First-principles data

crystal & system & method & remark & result \\
\hline
β-Si$_3$N$_4$(10$\bar{1}$0) surface with 4.5 NH$_2$ groups and 4.5 NH groups per nm² & etch step (*N)3Si(NH2) + HF(g) + HF(g) → (*N)2SiF(NH2) + *NH + HF(g) (HF breaking the Si-N back bond, with a second HF as the proton's relay), 1.32 nm² slab model & HSE06-D3(BJ)//r2SCAN+rVV10 & r2SCAN+rVV10 missed its lab check on barriers; a higher saddle may lie on the way; a lower path may exist; the saddle covers only a later part of the step & ΔE‡ measured from the separated reactants 0.28 eV \\
dissociation of adsorbed SiCl$_2$F into SiCl$_2$* and F* on Si-terminated Mo$_5$Si$_3$(110) & - & harmonic transition-state theory on rev-vdW-DF2 & this method missed its lab check on barriers & log₁₀ of the forward rate constant k$_f$ (s⁻¹) at 200 °C 6.8; log₁₀ of the forward rate constant k$_f$ (s⁻¹) at 300 °C 7.9; log₁₀ of the forward rate constant k$_f$ (s⁻¹) at 400 °C 8.6; log10(k$_{rev}$/s⁻¹) at 300 °C, per site at unit coverages 7.4 \\
Mo in place of one Si atom in the top plane of the Si-terminated MnP-type RhSi(011) surface & b < a < c setting & RPBE on rescaled rev-vdW-DF2 geometries & the same calculation in rev-vdW-DF2 missed its lab check on pure metals; magnetic, but relaxed without spin; reference state: a whole plane shifted sideways, so it may depend on the slab's size & segregation energy E$_{seg}$ with respect to the same type of site at a depth of 4.2 Å (negative if this site is favoured) -0.02 eV \\
amorphous HfO2 with 6.7 OH per nm² & reaction O-H* + Ru(EtCp)2 → O-Ru(EtCp)* + EtCpH (Ru(EtCp)2 = bis(ethylcyclopentadienyl)ruthenium) at a full inhibitor layer of trimethoxy(propyl)silane (bound by Si(nPr)(OMe)3 + H* → SiC5H13O2* + CH4O; 2.5 per nm²), less one molecule per cell,, 1.19 nm² cell & ωB97M-V//r2SCAN+rVV10 & not checked against measurements; a surface atom is drawn up, over an unknown barrier; one patch of a glass that a learned potential made; the separated products may be too high & net reaction energy with reactants and products at infinite separation 3.29 eV \\